Calculated properties

low-density a-InGaZnO4 (ρ = 5.24 g/cm³), O atom (bonded to 3 In; 3.78 Å from the defect) at interstitial H (charge -1; as H on metal; nearest metals Ga at 1.6 Å, In at 2.7 Å, Ga at 2.7 Å, Ga at 2.9 Å and Zn at 2.9 Å) by r²SCAN (remark: not checked against measurements; a learned potential made the glass; usually not the lowest form at this charge; without the cell's charged background, about 0.2 eV higher per unit of positive charge; with the core hole its sign may differ) → initial-state O 1s core-level shift (CLS) from the mean O binding energy in the defect-free film 0.02 eV, initial-state chemical shift of the O 1s XPS binding energy from the same atom's defect-free value -0.11 eV